{"compound": "zinc-blende GaAs", "space_group": "F-43m", "system": "O on As's site next to Si on Ga's site, charge 0, Cs symmetry", "method": "HSE06 at r²SCAN's lattice", "O-Si bond distance at the defect in the 64-site cell with one k-point [Å]": 1.618}